Computed values

Formula & Symmetry & Functional & Remark & RPBE adsorption energy of H relative to that of S [eV] \\
\hline
ErPd2Si2 & I4/mmm & RPBE & +1.89 eV on another face & 1.03 \\